DFT results

Formula  System  Functional  Remark  Result
OH-terminated α-cristobalite SiO$_{2}$(101) with 4.9 single Si-OH groups per nm²  band of the Si-O stretch of O bonded to Hf and Si (mixed with the Hf-O stretch of O bonded to Hf and Si; one mode per cell) at the reacting site before the step Hf-O-H* + TiCl4 → Hf-O-TiCl3* + HCl (earlier: HfCl4 binds at O-H and loses Cl as HCl, then H2O replaces the grafted group's Cl with OH, releasing HCl (three times)), supercell cross-section 1.6 nm²  DFT-PBEsol  not checked against measurements; rough, from few k-points  infrared intensity (per cell, summed over both in-plane directions) 33 km/mol
β-Si$_{3}$N$_{4}$(0001) functionalized with NH$_{2}$ at 6.0/nm² and NH at 6.0/nm²  band of the N-H stretch of weakly hydrogen-bonded NH bonded to two Si (one mode per cell) at the reacting site after the step N-H* + SiHCl3 → N-SiHCl2* + HCl, supercell cross-section 1.5 nm²  r²SCAN+rVV10  not checked against measurements; the product may have lower forms  infrared intensity (per cell, field normal to the surface) 13 km/mol
otherwise hydrogen-covered silicon (110) face  band of the antisymmetric deformation of CH3 bonded to Si (2 modes per cell) at the reacting site after the step SiH3CH3(g) → SiH3* + CH3* (at two bonded surface atoms (bare Si and bare Si)), supercell cross-section 1.3 nm²  DFT-PBEsol  not checked against measurements; the product may have lower forms; rough, from few k-points  infrared intensity (per cell, summed over both in-plane directions) 27 km/mol
pristine Mo(110)  band of the symmetric C-H stretch of CH3 bonded to Si (one mode per cell) at the reacting site after the step SiMe3(NMe2) → SiMe3* + NMe2*, supercell cross-section 1.1 nm²  r²SCAN+rVV10  not checked against measurements; the product may have lower forms  infrared intensity (per cell, field normal to the surface) 11 km/mol
hydroxylated alpha-Al$_{2}$O$_{3}$ (0001) carrying 15.3 × 10¹⁴ bridging OH/cm²  band of the bend of OH bonded to two Al (mixed with the bend of OH bonded to two Al and Hf; the highest in wavenumber of 3 such; one mode per cell) at the reacting site before the step O-H* + (O)2HfCl2* → (O)3HfCl* + HCl (earlier: HfCl4 binds at O-H and loses Cl as HCl, then the grafted group loses Cl as HCl to another O-H), supercell cross-section 1.4 nm²  DFT-PBEsol  not checked against measurements  infrared intensity (per cell, field normal to the surface) 0.0 km/mol
hydroxylated m-HfO$_{2}$(-111) surface (OH coverage: 2.3 nm⁻² terminal, 2.3 nm⁻² bridging)  band of the bend of OH bonded to two Hf (the higher in wavenumber of 2 such; one mode per cell) at the reacting site after the step O-H* + ZrCl4 → O-ZrCl3* + HCl, supercell cross-section 1.3 nm²  DFT-PBEsol  not checked against measurements; the product may have lower forms  infrared intensity (per cell, field normal to the surface) 0.3 km/mol
amorphous InGaZnO4 with 6.9 OH per nm²  band of the O-H stretch of hydrogen-bonded OH bonded to Ga and In (the lower in wavenumber of 2 such; one mode per cell) at the reacting site before the step O-H* + O-SiH2(NEt2)* → (O)2SiH2* + HNEt2 (earlier: SiH2(NEt2)2 binds at O-H and loses NEt2 as HNEt2), 1.2 nm² cell  DFT-PBEsol  not checked against measurements; one small patch, and a learned potential made the glass  infrared intensity (per cell, field normal to the surface) 280 km/mol
OH/H-terminated Ge(100)-(2×1) (one of each per dimer, all OH on the same side of the dimer row)  band of the symmetric Si-C stretch of CH3 bonded to Si (one mode per cell) at the reacting site after the step O-H* + SiMe3(NMe2) → O-SiMe3* + HNMe2, supercell cross-section 1.3 nm²  rev-vdW-DF2  not checked against measurements; the product may have lower forms  infrared intensity (per cell, field normal to the surface) 0.6 km/mol
bare Ru(0001)  band of the symmetric Mo-Cl stretch of Cl bonded to Mo and Ru (one mode per cell) at the reacting site after the step MoCl3* → MoCl2* + Cl* (earlier: MoCl5 dissociates at its bond to Cl, then the fragment gives Cl to the face), 1.0 nm² cell  r²SCAN+rVV10  not checked against measurements; other bonds also changed, which the equation doesn't show; the product may have lower forms  infrared intensity (per cell, field normal to the surface) 2.2 km/mol
pristine Ir(111)  band of the in-plane vibration of H bonded to three Ir (the lower in wavenumber of 2 such; one mode per cell) at the reacting site before the step OMe* + H* → MeOH (earlier: MeOH dissociates at a bond to H), supercell cross-section 1.0 nm²  DFT-PBEsol  not checked against measurements  infrared intensity (per cell, field normal to the surface) 0.0 km/mol